DFT results

| Formula | Symmetry | Case | Method | Result |
|---|---|---|---|---|
| TaW3Se5Te3 | P3m1 | - | r2SCAN+rVV10 | near-Fermi-level density of states (DOS, window half-width ≈ 0.4 eV) 0.244 states/eV per atom |
| Rb2KRhF6 | Fm-3m | (110) surface, 6.3 Å film | DFT-r2SCAN | conduction band minimum below the vacuum level 1.99 eV |